rev-vdW-DF2 run on Ir(hfac)(CO)2 adsorbed on Ir(211) precovered with 5.5 CH3 per nm², 1.82 nm² cell, hfac: hexafluoroacetylacetonate finished: shortest bond between an Ir atom of the adsorbate and an Ir atom of the surface = 2.65 Å, smallest bond length between C of the adsorbate and Ir of the surface = 1.97 Å, smallest bond length between O of the adsorbate and Ir of the surface = 2.04 Å, longest Ir-C bond length in the adsorbate = 2.15 Å, longest C-O bond length in the adsorbate = 1.34 Å, largest C-C bond length inside the adsorbate = 1.56 Å